First-principles data

clean Ru(0001), reaction AlMe2(OiPr) → AlMe(OiPr)* + Me* (AlMe2(OiPr) = isopropoxodimethylaluminium) at a full inhibitor layer of acetylacetone (enol) (bound by Hacac → C5H7O2* + ½ H2; 2.5 per nm²), lateral cell area 1.57 nm², under 10 Pa of gas by transition-state theory on rev-vdW-DF2//r²SCAN+rVV10 (remark: not checked against measurements; the inhibitors move aside, over an unknown barrier; the product can fall back, so it assumes a further step that takes 1 s; with estimated vibrations) -> log10 of the net rate per site in s⁻¹ at 150 °C, ignoring competing reactions -6.4, log10 of the net rate per site in s⁻¹ at 250 °C, ignoring competing reactions -8.0, log10 of the net rate per site in s⁻¹ at 350 °C, ignoring competing reactions -9.2
a-In-Ga-O (cation ratio In:Ga = 3:1), O atom (of a hydroxyl; neighbours In at 2.19 Å (which has 6 O), In at 2.29 Å (6 O), In at 2.33 Å (6 O); H at 0.992 Å; 0.99 Å from the defect) at interstitial H (charge +1; as a hydroxyl; nearest metals In at 2.7 Å, In at 2.8 Å, In at 2.8 Å, In at 3.0 Å and In at 3.0 Å) by r²SCAN with half a core hole (remark: such values missed their lab check; a learned potential made the glass; includes a lasting rearrangement of the glass) -> O K-edge onset energy relative to that of the same atom in the defect-free cell 1.15 eV, ΔE_centroid (O K-edge XAS, relative to the same atom without the defect) 1.17 eV
amorphous Si3N4 with 4.3 F and 4.3 NH per nm², reaction F* + Hf(NMe2)4 → NMe2* + HfF(NMe2)3 (Hf(NMe2)4 = tetrakis(dimethylamido)hafnium), 1.16 nm² cell by HSE06-D3(BJ)//r²SCAN+rVV10 (remark: r2SCAN+rVV10 missed its lab check on barriers; its edge-sharing tetrahedra may be unusually reactive; one patch of a glass that a learned potential made; the slab has a lower form) -> reaction barrier from the adsorbed state 1.04 eV, transition-state energy referenced to the reactants at infinite separation -0.46 eV
formation of HN(CH3)2* and Ti(NH2)* from Ti(N(CH3)2)(NH2)* and H* on the N/Ti-terminated (100) facet of TiN by rev-vdW-DF2 (remark: this method puts whole depositions too far uphill) -> energy of reaction with all species adsorbed separately 1.10 eV
amorphous SiOCN with 11% H (modelled as Si40O40N18C10H14), reaction Si-N + H2 → Si-H + H-N of one molecule with one Si-N bond, at one 1.71 Å bond picked as typical, with the attacked Si bonded to 1 O and 3 N, and the leaving N to 3 Si at angles of 117° and 135° to the bond by r²SCAN+rVV10 (remark: the glass is a bond-switching model) -> ZPVE contribution to the reactant-complex energy (w.r.t. the infinitely separated molecule and glass) 0.20 eV
bare Ru(0001) versus AlN(0001), with NH2 on three in four of the top Al atoms and NH3 on the rest, initial uptake of bis(ethylcyclopentadienyl)ruthenium after the inhibitor acetic acid (100 Pa; a full layer wherever it stays), precursor at 10 Pa by transition-state theory on optB88-vdW//r²SCAN+rVV10 (no better than guessing on published processes) (remark: r2SCAN+rVV10 missed its lab check on sticking probabilities; first steps on ideal surfaces, not a film's selectivity; this approach missed its lab check on selectivity; uptake on AlN may be too low; uptake on Ru(0001) is rough) -> log10 of the Ru(0001)/AlN uptake rate ratio at 150 °C -9.7, log10 of the Ru(0001)/AlN uptake rate ratio at 250 °C -8.1, log10 of the Ru(0001)/AlN uptake rate ratio at 350 °C -6.9
Al1 N2 Ti1 (I4_1/amd, No. 141), diffusion of interstitial manganese, alloy with ordered site occupancies by PBEsol on r²SCAN geometries -> local magnetic moment on Mn in the transition state 0.61 μB
shorted MIM capacitor with a wurtzite Al0.67Sc0.33N(0001) dielectric and W(110) electrodes, 8 cation planes thick, ordered alloy with zigzag chains of the rarer cation, bcc W strained to fit the film, abrupt single-domain model, planes counted from the interface that the polarization points away from by r²SCAN+rVV10 (remark: not checked against measurements) -> out-of-plane polar cation–anion displacement in cation layer 1 0.55 Å, out-of-plane polar cation–anion displacement in cation layer 2 0.52 Å, out-of-plane polar cation–anion displacement in cation layer 3 0.52 Å, out-of-plane polar cation–anion displacement in cation layer 4 0.52 Å, out-of-plane polar cation–anion displacement in cation layer 5 0.52 Å, out-of-plane polar cation–anion displacement in cation layer 6 0.52 Å